With r²SCAN with semicore states, we obtain for an O atom (bonded to 1 In and 3 Zn at 1.97 to 2.10 Å) in amorphous In-Ga-Zn-O (In:Ga:Zn = 2:1:3) (defect-free, melt-quenched sample 7) (remark: such values missed their lab check; a learned potential made the glass) an electric quadrupole coupling constant C_Q of the O-17 nucleus of -2.90 MHz.

Calculations on an O atom (bonded to 2 Ga; to 2 Ga and 1 Zn without the defect; 1.56 Å from the defect) at interstitial H (charge +1; as a hydroxyl; nearest metals Ga at 2.3 Å, Ga at 2.4 Å, Zn at 2.5 Å, Zn at 2.6 Å and Ga at 3.1 Å) in amorphous In-Ga-Zn oxide (In:Ga:Zn = 1:4:1) with r2SCAN (remark: such values missed their lab check; a learned potential made the glass) yield an electric quadrupole coupling constant C_Q of the O-17 nucleus of -4.44 MHz and a quadrupolar asymmetry of 0.86.

With LAK on r²SCAN geometries, we obtain for an O atom (bonded to 2 In and 1 Zn at 1.90 to 2.12 Å) in amorphous In-Ga-Zn-O (In:Ga:Zn = 10:1:1) (defect-free, melt-quenched sample 7) (remark: such values missed their lab check; a learned potential made the glass) an electric quadrupole coupling constant C_Q of the O-17 nucleus of 3.73 MHz.

Calculations on an O atom (bonded to 2 Ga and 2 Zn; 3.11 Å from the defect) at interstitial H (charge -1; as H on metal; nearest metals Zn at 1.7 Å, Zn at 1.7 Å, Ga at 3.1 Å, Ga at 3.2 Å and Ga at 3.4 Å) in amorphous Ga-Zn oxide (Ga:Zn = 1:1) with HSE06 on r²SCAN geometries (remark: such values missed their lab check; a learned potential made the glass; usually not the lowest form at this charge) yield an electric quadrupole coupling constant C_Q of the O-17 nucleus of 3.60 MHz.